W_Zn defect near the interface between amorphous Al$_2$O$_3$ and the amorphous InGaZn$_4$O$_7$ beneath it, 0.0 Å deep in a-Al$_2$O$_3$, measured from interface 1 | DFT (r2SCAN) (remark: one site in one model; one charge is only metastable; the same calculation in HSE06 missed its lab check) | transition level above valence band of amorphous InGaZn4O7 (+3/+2): 2.10 eV | transition level above valence band of amorphous InGaZn4O7 (+2/+1): 1.71 eV
C_O defect near the interface between amorphous HfO$_2$ and the amorphous InGaZn$_4$O$_7$ beneath it, 3.7 Å deep in a-InGaZn$_4$O$_7$, measured from interface 1 | HISS (remark: one site in one model; one charge is only metastable; includes a wider rearrangement of the stack; an unsure charge correction; the same calculation in HSE06 missed its lab check) | transition level above valence band of amorphous InGaZn4O7 (+5/+4): -1.71 eV